Formula	Theory	Remark	Result
a-Ta2O5-TiO2-PbO (molar ratio 33.3:46.7:20)	r²SCAN+rVV10	a learned potential made the glass; this method failed its lab check; its conductivities tend to be low	harmonic (Allen-Feldman) thermal conductivity at 600 K 0.814 W/(m K)
amorphous Zn48Ge30Ga12W10 oxide	r²SCAN+rVV10	a learned potential made the glass; this method failed its lab check; its conductivities tend to be low	harmonic (Allen-Feldman) thermal conductivity at 600 K 0.737 W/(m K)
a-SiO2-CaO-Al2O3 (molar ratio 59.6:34:6.4)	r²SCAN+rVV10	a learned potential made the glass; this method failed its lab check; its conductivities tend to be low	harmonic (Allen-Feldman) thermal conductivity at 100 K 0.446 W/(m K); harmonic (Allen-Feldman) thermal conductivity at 150 K 0.606 W/(m K); harmonic (Allen-Feldman) thermal conductivity at 200 K 0.712 W/(m K); harmonic (Allen-Feldman) thermal conductivity at 250 K 0.786 W/(m K); harmonic (Allen-Feldman) thermal conductivity at 400 K 0.911 W/(m K); harmonic (Allen-Feldman) thermal conductivity at 500 K 0.955 W/(m K)
amorphous Ge36Sb26Se38	r²SCAN+rVV10	a learned potential made the glass; this method failed its lab check; its conductivities tend to be low	harmonic (Allen-Feldman) thermal conductivity at 600 K 0.174 W/(m K)
a-Se59Ge33Te8	r²SCAN+rVV10	a learned potential made the glass; this method failed its lab check; its conductivities tend to be low	harmonic (Allen-Feldman) thermal conductivity at 100 K 0.129 W/(m K); harmonic (Allen-Feldman) thermal conductivity at 150 K 0.138 W/(m K); harmonic (Allen-Feldman) thermal conductivity at 200 K 0.142 W/(m K); harmonic (Allen-Feldman) thermal conductivity at 250 K 0.144 W/(m K); harmonic (Allen-Feldman) thermal conductivity at 400 K 0.147 W/(m K); harmonic (Allen-Feldman) thermal conductivity at 500 K 0.147 W/(m K)
a-Si36Se36As28	r²SCAN+rVV10	a learned potential made the glass; this method failed its lab check; its conductivities tend to be low	harmonic (Allen-Feldman) thermal conductivity at 600 K 0.191 W/(m K)
amorphous ZrO2/BaO-doped HfO2 (15 mol% ZrO2 and 6 mol% BaO)	r²SCAN+rVV10	a learned potential made the glass; this method failed its lab check; its conductivities tend to be low	harmonic (Allen-Feldman) thermal conductivity at 100 K 0.401 W/(m K); harmonic (Allen-Feldman) thermal conductivity at 150 K 0.552 W/(m K); harmonic (Allen-Feldman) thermal conductivity at 200 K 0.668 W/(m K); harmonic (Allen-Feldman) thermal conductivity at 250 K 0.753 W/(m K); harmonic (Allen-Feldman) thermal conductivity at 400 K 0.889 W/(m K); harmonic (Allen-Feldman) thermal conductivity at 500 K 0.931 W/(m K)
amorphous Ta68Al16Zr16 oxide	r²SCAN+rVV10	a learned potential made the glass; this method failed its lab check; its conductivities tend to be low	harmonic (Allen-Feldman) thermal conductivity at 100 K 0.377 W/(m K); harmonic (Allen-Feldman) thermal conductivity at 150 K 0.519 W/(m K); harmonic (Allen-Feldman) thermal conductivity at 200 K 0.623 W/(m K); harmonic (Allen-Feldman) thermal conductivity at 250 K 0.700 W/(m K); harmonic (Allen-Feldman) thermal conductivity at 400 K 0.833 W/(m K); harmonic (Allen-Feldman) thermal conductivity at 500 K 0.877 W/(m K)
a-SnO2-ZnO-WO3 (molar ratio 65:22:13)	r²SCAN+rVV10	a learned potential made the glass; this method failed its lab check; its conductivities tend to be low	harmonic (Allen-Feldman) thermal conductivity at 600 K 0.849 W/(m K)
a-Hf0.53Zr0.47O2	r²SCAN+rVV10	a learned potential made the glass; this method failed its lab check; its conductivities tend to be low	harmonic (Allen-Feldman) thermal conductivity at 100 K 0.431 W/(m K); harmonic (Allen-Feldman) thermal conductivity at 150 K 0.607 W/(m K); harmonic (Allen-Feldman) thermal conductivity at 200 K 0.738 W/(m K); harmonic (Allen-Feldman) thermal conductivity at 250 K 0.831 W/(m K); harmonic (Allen-Feldman) thermal conductivity at 400 K 0.978 W/(m K); harmonic (Allen-Feldman) thermal conductivity at 500 K 1.02 W/(m K)
amorphous Sc2O3/ZrO2-doped TiO2 (5.3 mol% Sc2O3 and 5.3 mol% ZrO2)	r²SCAN+rVV10	a learned potential made the glass; this method failed its lab check; its conductivities tend to be low	harmonic (Allen-Feldman) thermal conductivity at 600 K 1.46 W/(m K)
a-Hf0.67Y0.33O1.16N0.45	r²SCAN+rVV10	a learned potential made the glass; this method failed its lab check; its conductivities tend to be low	harmonic (Allen-Feldman) thermal conductivity at 100 K 0.417 W/(m K); harmonic (Allen-Feldman) thermal conductivity at 150 K 0.562 W/(m K); harmonic (Allen-Feldman) thermal conductivity at 200 K 0.669 W/(m K); harmonic (Allen-Feldman) thermal conductivity at 250 K 0.745 W/(m K); harmonic (Allen-Feldman) thermal conductivity at 400 K 0.865 W/(m K); harmonic (Allen-Feldman) thermal conductivity at 500 K 0.902 W/(m K)
a-Si0.47C0.3N0.17H0.06 (2.497 g/cm3)	r²SCAN+rVV10	a learned potential made the glass; this method failed its lab check; its conductivities tend to be low	harmonic (Allen-Feldman) thermal conductivity at 100 K 0.450 W/(m K); harmonic (Allen-Feldman) thermal conductivity at 150 K 0.702 W/(m K); harmonic (Allen-Feldman) thermal conductivity at 200 K 0.883 W/(m K); harmonic (Allen-Feldman) thermal conductivity at 250 K 1.01 W/(m K); harmonic (Allen-Feldman) thermal conductivity at 400 K 1.22 W/(m K); harmonic (Allen-Feldman) thermal conductivity at 500 K 1.29 W/(m K)
a-La2O3-ZrO2 (34.7 mol% ZrO2, balance La2O3)	r²SCAN+rVV10	a learned potential made the glass; this method failed its lab check; its conductivities tend to be low	harmonic (Allen-Feldman) thermal conductivity at 600 K 0.817 W/(m K)
a-Si0.9H0.1 (2.313 g/cm3)	r²SCAN+rVV10	a learned potential made the glass; this method failed its lab check; its conductivities tend to be low	harmonic (Allen-Feldman) thermal conductivity at 100 K 0.426 W/(m K); harmonic (Allen-Feldman) thermal conductivity at 150 K 0.554 W/(m K); harmonic (Allen-Feldman) thermal conductivity at 200 K 0.628 W/(m K); harmonic (Allen-Feldman) thermal conductivity at 250 K 0.673 W/(m K); harmonic (Allen-Feldman) thermal conductivity at 400 K 0.731 W/(m K); harmonic (Allen-Feldman) thermal conductivity at 500 K 0.747 W/(m K)
a-SiO1.38N0.41	r²SCAN+rVV10	a learned potential made the glass; the cells have voids; this method failed its lab check; its conductivities tend to be low	harmonic (Allen-Feldman) thermal conductivity at 100 K 0.442 W/(m K); harmonic (Allen-Feldman) thermal conductivity at 150 K 0.651 W/(m K); harmonic (Allen-Feldman) thermal conductivity at 200 K 0.803 W/(m K); harmonic (Allen-Feldman) thermal conductivity at 250 K 0.917 W/(m K); harmonic (Allen-Feldman) thermal conductivity at 400 K 1.12 W/(m K); harmonic (Allen-Feldman) thermal conductivity at 500 K 1.20 W/(m K)